First-principles data

r²SCAN gives an In atom (bonded to 6 O; 3.75 Å from the defect) at an O vacancy (charge +2; the missing O was bonded to 2 In and 1 Ga; nearest metals Ga at 2.2 Å, In at 2.5 Å, Ga at 2.5 Å, In at 2.9 Å and In at 3.5 Å) in a-In-Ga-O (cation ratio In:Ga = 1:2) (remark: such values missed their lab check, which had only other elements; a learned potential made the glass) a ¹¹⁵In C_Q of 188 MHz and a ηQ of 0.28. ωB97M-V/SMD//B3LYP-D4 gives water attack on cluster-modeled SiO2 (SiF3-OSi(OH)3) with Si-O bond rupture in aqueous solution (2 further explicit waters, in pure water, associative path) (remark: this method missed its lab check) a gas-phase electronic term ΔE‡_gas of the Gibbs energy of activation at 25 °C of -13.8 kJ mol⁻¹, a continuum solvation correction ΔΔG_solv to the free-energy barrier at 25 °C of -15.8 kJ mol⁻¹, a ΔZPVE term in ΔG‡ (25 °C) of 12.1 kJ mol⁻¹, a finite-temperature enthalpy correction to the Gibbs free energy barrier (without ZPVE) at 25 °C of -6.5 kJ mol⁻¹ and an entropic barrier −TΔS‡ at 25 °C of 58.3 kJ mol⁻¹. r²SCAN predicts that Ti at the Σ17 (410)[001] symmetric tilt grain boundary in fcc Cu (substituting for Cu, 3.79 solute atoms per nm²) has a nearest-neighbor Ti-Cu distance (shortest) of 2.64 Å, a titanium solute charge by Bader partitioning of 1.47 e and an increase in normal expansion over the pure, solute-free grain boundary of 0.06 Å. LAK on r2SCAN geometries gives the nearest metal to an H on metal at an O vacancy holding two H (charge +2) in a-Ga-Zn-O (cation ratio Ga:Zn = 1:1) (remark: such values missed their lab check; a learned potential made the glass; some sites include a lasting rearrangement of the glass) a mean abs(C_Q) of ⁷¹Ga for 7 sites with Ga as that atom of 16.5 MHz, a minimum absolute ⁷¹Ga quadrupolar coupling constant C_Q among 7 sites where that atom is Ga of 10.2 MHz, a magnitude of the strongest ⁷¹Ga NMR quadrupolar coupling C_Q among 7 such Ga sites of 25.8 MHz and a standard deviation (1σ) of the magnitude of the ⁷¹Ga quadrupolar coupling constant C_Q over 7 sites where that atom is Ga of 5.4 MHz. LAK on r2SCAN geometries gives 1.3×10²¹ cm⁻³ Mg-doped SiC (polytype 4H, P63mc, C-site dopant fraction 2.78%) (periodic array of neutral dopants, site beside 4 Si (quasi-cubic), at the undoped r2SCAN lattice, site symmetry 1, no spin-orbit coupling) (remark: not checked against measurements; another form is close in energy, and other methods may prefer it) a calculated mean energy of the third-lowest impurity band in the gap (above the valence band edge) of 3.07 eV, a calculated bottom of the third-lowest impurity band in the gap (above the valence band edge) of 2.82 eV, a calculated top of the third-lowest impurity band in the gap (above the valence band edge) of 3.35 eV, a filling of the third-lowest impurity band in the gap of 0.0 %, a share on Mg of the third-lowest impurity band in the gap of 6.0 % and a share on Mg's neighbors of the third-lowest impurity band in the gap of 43 %. HSE gives interstitial Cu near the interface of SiO2 on Si(001) (model 2) (2.7 Å into the Si from interface 1, bonded to 1 O + 6 Si at charge +1, bonded to 1 O + 1 Si at charge -1) (remark: one site in one model; its depth differs with its charge) a total spin magnetisation in charge state -1 of 0.00 μB, a Cu–O bond length, the shortest bond of the Cu atom, in charge state -1 of 1.817 Å and a Q(Cu) from IAO analysis, charge state -1 of 0.55 e. r²SCAN predicts that the Be(Ga)–Va(N) pair in α-gallium mononitride (net spin 1 μB at charge +1 and 0 μB at charge 0) (remark: one charge is never the lowest (negative U); from an extrapolated curve; such values missed their lab check) has a Franck–Condon relaxation energy in charge state +1 after a vertical transition from charge state 0 of 0.75 eV and a Huang-Rhys parameter for charge state +1, from the relaxed geometry of charge state 0 of 31. binary-encounter-Bethe (BEB) theory on G0W0 levels//ωB97X-D3(BJ) gives gaseous Se(NH2)(NEtMe) (name: amido(ethylmethylamido)selenium) (remark: not checked against measurements) a σ_ion (total, electron impact, 70 eV) of 19.0 Å², a σ_ion (total, electron impact, 100 eV) of 18.3 Å², a σ_ion (total, electron impact, 200 eV) of 14.2 Å², a σ_ion (total, electron impact, 500 eV) of 8.23 Å² and a σ_ion (total, electron impact, 1000 eV) of 4.96 Å². r2SCAN+rVV10 predicts that (Zn, Zr)-codoped w-GaN with Zn on 8.33% and Zr on 8.33% of cation sites ((0001) film at +2% biaxial strain, one quasi-random Ga40Zn4Zr4N48 cell) has a Q_Bader(Ga), mean of 1.65 e, a Q_Bader(Zn), mean of 1.11 e, a Q_Bader(Zr), mean of 2.31 e and a Q_Bader(N), mean of -1.66 e. HSE06 ΔSCF on r2SCAN geometries gives S on Ge's site next to interstitial F in diamond-cubic Ge (Fd-3m) (at the measured lattice, charge -1, atom: F with 2 Ge at 1.85 to 2.39 Å, part of the defect) (remark: such values missed their lab check, which had only other elements; one k-point can split like atoms by about 0.3 eV) a F 1s core-level shift with respect to the fluorine interstitial in the -1 charge state of 1.53 eV. HSE06 ΔSCF on r2SCAN geometries predicts that an O atom (neighbours Ga at 1.84 Å (which has 4 O), Ga at 1.85 Å (4 O), Ga at 2.10 Å (4 O); 2.41 Å from the defect) at interstitial H (charge -1; as H on metal; nearest metals Ga at 1.6 Å, Zn at 1.8 Å, Ga at 2.9 Å, Ga at 3.2 Å and Zn at 3.2 Å) in a-Ga-Zn-O (cation ratio Ga:Zn = 2:1) (remark: not checked against measurements; a learned potential made the glass; usually not the lowest form at this charge; without the cell's charged background, about 0.2 eV higher per unit of positive charge) has an O 1s core-level binding energy shift relative to the O average in the defect-free film of -0.27 eV. optB86b-vdW on r2SCAN geometries predicts that the Zn(Rh) defect in rhodium monosilicide (RhSi) (Pnma, No. 62) (remark: not checked against measurements) has a solution energy of Zn relative to bulk Zn and bulk Rh of 1.94 eV. r²SCAN predicts that gallium(III) antimonide (GaSb) (F-43m, No. 216) (in shear on (001) along [110], other stresses relaxed) has a true shear stress at a shear strain of 21% of 7.18 GPa, a true shear stress at a shear strain of 24.5% of 7.71 GPa, a true shear stress at a shear strain of 28% of 8.02 GPa, a true shear stress at a shear strain of 31.5% of 7.89 GPa and a true shear stress at a shear strain of 35% of 7.13 GPa. HSE gives the Y(Al)–Va(N) pair in wurtzite aluminium nitride (P63mc, No. 186) (charge +2, spin 1/2, about Cs symmetry, nucleus: Al with 4 N at 1.86 to 1.91 Å, 2.92 Å from the atom with the most spin, mean of 2 alike) (remark: the isotropic part lacks core polarization) an isotropic ²⁷Al HFCC of 8.53 MHz and a ²⁷Al anisotropic hyperfine constant b (A∥ = a + 2b) of 0.69 MHz. PBE0-D3(BJ)//ωB97X-D3(BJ) predicts that the gas-phase dissociative ionization e⁻ + Ge(NH2)(dmamp) → Ge(NH2) + dmamp⁺ (rearranged) + 2 e⁻ (dmamp: 1-dimethylamino-2-methyl-2-propoxo) (remark: not checked against measurements) has a thermodynamic energy threshold E_thr at 0 K of 8.77 eV. HSE06-D3(BJ) on r2SCAN+rVV10 geometries predicts that a parallel bilayer of GaSe-type AlSe on HfSe2 midway between AbC AbbA and AbC BccB stacking (sites lettered from the bottom, anions in capitals, strained to a common lattice) (remark: not checked against measurements; sensitive to the layer spacing, which this method didn't relax) has an energy relative to AbC AbbA stacking of 30.91 meV per unit cell. PBEsol on HSE06 geometries predicts that the La(Hf)–H(i) pair in ferroelectric orthorhombic hafnium(IV) oxide (charge +1, spin 1/2, about C1 symmetry, nucleus: O with 3 Hf at 2.03 to 2.15 Å, 4.54 Å from the atom with the most spin) (remark: a lower, rearranged state exists; the electron may be partly the host's own) has a ¹⁷O isotropic hyperfine coupling constant of -2.48 MHz, an A_dip(¹⁷O) (A∥ = A_iso + 2A_dip) of -6.68 MHz, a nuclear quadrupole coupling constant of ¹⁷O of 1.05 MHz and a net unpaired spin inside the atomic Voronoi polyhedron of 0.042 electrons. r²SCAN predicts that an O atom (bonded to 4 Ga; 3.50 Å from the defect) at an O vacancy (charge +2; the missing O was bonded to 3 Ga; nearest metals Ga at 2.4 Å, Ga at 2.5 Å, Ga at 2.7 Å, Ga at 3.1 Å and Ga at 3.7 Å) in amorphous form of Ga2O3 (remark: such values missed their lab check; a learned potential made the glass; includes a lasting rearrangement of the glass) has a ¹⁷O quadrupole coupling constant (C_Q) of 2.24 MHz and a ηQ of 0.59. ωB97M-V/C-PCM//B3LYP-D4 predicts that the aqueous cleavage of the Mo-O bond of MoO2(OH)-OMoO2OH (a cluster model of MoO3) by NH3 (3 further explicit waters, etchant at 1 mol/L, a path on which the metal first binds the new group) (remark: this method missed its lab check; the change with temperature is unreliable; B3LYP-D4 and ωB97M-V disagree, so the saddle may be misplaced; the metal has fewer neighbors than in many solids, so may react far more easily than its film; the metal may hold too few waters; ωB97M-V's barriers on metals are below measured ones; forms with a further bridge, which can be much lower, were left out) has a log10 of the Eyring rate constant per bond (s⁻¹) at 80 °C and 1 M etchant of 4.6. harmonic transition-state theory on rev-vdW-DF2 gives the reaction Ti(N(CH3)2)2Cl2* + H* → Ti(N(CH3)2)Cl2* + HN(CH3)2* on Si/Ti-terminated C54-TiSi2(131) (axes a < b < c) (remark: this method missed its lab check on barriers) a log10 of the forward rate constant in s⁻¹ at 200 °C, per site at unit coverages of 1.0, a log10 of the forward rate constant in s⁻¹ at 300 °C, per site at unit coverages of 3.3, a log10 of the forward rate constant in s⁻¹ at 400 °C, per site at unit coverages of 4.9 and a log10 of the site-normalized backward rate constant in s⁻¹ at unit coverages, 300 °C of -7.0. DD-PBE0 on HSE06 geometries predicts that the B(Si)–Mg(Si) pair in 4H-carborundum (P63mc, No. 186) (4H polytype, charge -1, spin 1, on the quasi-cubic site of Si and the quasi-cubic site of Si, about C1 symmetry) (remark: the ground state is unsure) has a total spin population on the B atoms of 0.00 electrons, a total spin population on the C atoms of 1.80 electrons, a total spin population on the Mg atoms of 0.11 electrons and a total spin population on the Si atoms of 0.09 electrons. r²SCAN predicts that ruthenium monosilicide (RuSi) (Pm-3m, No. 221) (under a constant hydrostatic pressure of 8 GPa, in tension along [111], other stresses relaxed, stress and strain counted from the hydrostatic state) (remark: past the first instability in r2SCAN) has a strain enthalpy at 25% tensile strain of 326.7 meV atom⁻¹, a strain enthalpy at 27.5% tensile strain of 368.1 meV atom⁻¹, a strain enthalpy at 30% tensile strain of 408.8 meV atom⁻¹ and a strain enthalpy at 32.5% tensile strain of 448.4 meV atom⁻¹. r²SCAN predicts that an O vacancy holding one H in amorphous In2O3 (in cells of 150 atoms) (remark: a learned potential made the glass; not checked against measurements; leaves out levels buried in the valence band; some of its traps are shallow in r2SCAN, and may ionise in a larger cell) has a σ of the occupied KS defect level over sites, charge -1 of 0.19 eV. GGA-PBEsol predicts that titanium-doped HfO2, orthorhombic, space group Pbcn (No. 60), 6.25% cation-site doping (clamped to the polar phase's (001) plane at 0% biaxial strain, in its own lowest orientation, one quasi-random Hf30Ti2O64 cell) (remark: not checked against measurements) has an energy relative to the polar orthorhombic Pca2_1 film of 62.0 meV per formula unit.